Calculated properties

As measured, SiC (phase not stated) at ambient pressure has a density of 3.21 g/cm³ (pore-free).
Q: What does r2SCAN meta-GGA give for SiC [Imm2] (at p = 10 GPa)?
A: The unit cell dimension a is 3.045 angstrom, the length of lattice vector b is 9.260 angstrom, the unit-cell parameter c is 4.432 angstrom, the mass density is 3.197 g/cm3, the ⟨d$_{NN}$⟩ is 1.741 angstrom and the shortest C–neighbor distance in the first coordination shell is 1.596 angstrom.